Computed values

Si at the Σ3 (111)[1-10] symmetric tilt grain boundary (coherent twin) in fcc Al, substituting for Al, 7.24 solute atoms per nm² by PBEsol + Landauer transport (remark: the same calculation in r2SCAN missed its lab check on pure metals' clean boundaries; the solute hardly binds there; the solute's site lies off the boundary plane; may not be converged) => specific resistance added to the clean boundary's 0.073 fΩ m², specific resistance 0.205 fΩ m², mean electron reflection probability 23.2 %, Landauer conductance per area 1.132 ×10¹⁵ S/m²
Ni-decorated (21-31) twin boundary of hcp-Ru, substituting for Ru, 1.07 solute atoms per nm² by r2SCAN + Landauer transport (remark: this method missed its lab check on pure metals' clean boundaries; may not be converged) => specific resistance added to the clean boundary's 0.021 fΩ m², specific resistance 0.789 fΩ m², mean electron reflection probability 54.5 %, Landauer conductance per area 0.6908 ×10¹⁵ S/m²
Ti substituting for Co at the Σ9 (221)[1-10] symmetric tilt grain boundary of fluorite CoSi₂, 2.36 solute atoms per nm² by r2SCAN + Landauer transport (remark: this method missed its lab check on pure metals' clean boundaries; the solute changed the boundary's structure; may not be converged) => specific resistance added to the clean boundary's 0.41 fΩ m², specific resistance 2.39 fΩ m², mean electron reflection probability 66.0 %, Landauer conductance per area 0.2761 ×10¹⁵ S/m²
Ti at the Σ5 symmetric tilt GB in bcc W with boundary plane (310) and tilt axis [001], substituting for W, 6.3 solute atoms per nm² by LAK + Landauer transport (remark: the same calculation in r2SCAN missed its lab check on pure metals' clean boundaries; the solute hardly binds there; the solute's site lies off the boundary plane; may not be converged) => specific resistance added to the clean boundary's 0.63 fΩ m², specific resistance 1.91 fΩ m², mean electron reflection probability 59.4 %, Landauer conductance per area 0.3110 ×10¹⁵ S/m²